Calculated properties

According to r2SCAN+rVV10, ScNbNi2Sn2 (I-42d) (temperature: 300, grain: 20) has a lattice thermal conductivity along the most conductive direction at 300 K (BTE, r2SCAN) of 13.38 W/(m·K), an isotopically pure average lattice thermal conductivity at 300 K (r2SCAN, BTE) of 13.52 W/(m·K), a proportion of heat-carrying phonon scattering due to four-phonon interactions in an r2SCAN BTE calculation at 300 K of 2.0 %, a Λ at κ_cum/κ_L = 0.5 (r2SCAN phonon BTE, 300 K) of 72.2 nm, an a-axis lattice thermal conductivity at 300 K (r2SCAN, phonon BTE) of 13.38 W/(m·K) and a phonon thermal conductivity along b at 300 K from r²SCAN Boltzmann transport calculations of 13.38 W/(m·K).